{"compound": "Li₂InO₂F", "space_group": "Pmmn", "method": "DFT-r2SCAN", "energy of formation [eV per atom]": -2.3}
{"compound": "BaCdOS", "space_group": "Cmcm", "method": "DFT-r2SCAN", "energy of formation [eV per atom]": -1.8}
{"compound": "GdNbPt₆", "space_group": "Fm3̄m", "method": "DFT-r2SCAN", "energy of formation [eV per atom]": -0.8}
{"compound": "UNi₂B₂C", "space_group": "I4/mmm", "method": "DFT-r2SCAN", "energy of formation [eV per atom]": -0.4}
{"compound": "LiCoPO4", "space_group": "Pc", "method": "PBE+U", "energy of formation [eV per atom]": -2.3}
{"compound": "Ni5O8", "space_group": "C2/m", "method": "DFT-r2SCAN", "energy of formation [eV per atom]": -1.0}
{"compound": "UWC₂", "space_group": "Pnma", "method": "DFT-PBE", "energy of formation [eV per atom]": -0.3}
{"compound": "TaMoB₂", "space_group": "Amm2", "method": "DFT-r2SCAN", "energy of formation [eV per atom]": -0.7}
{"compound": "BiO2", "space_group": "C2/c", "method": "DFT (LDA)", "energy of formation [eV per atom]": -1.3}
{"compound": "ZrWC₂", "space_group": "P6₃/mmc", "method": "DFT-r2SCAN", "energy of formation [eV per atom]": -0.5}
{"compound": "Ac₂NiCoO₆", "space_group": "Fm3̄m", "method": "r²SCAN+U", "energy of formation [eV per atom]": -2.5}
{"compound": "Na₂MnCl₆", "space_group": "P2₁/c", "method": "r²SCAN+U", "energy of formation [eV per atom]": -1.5}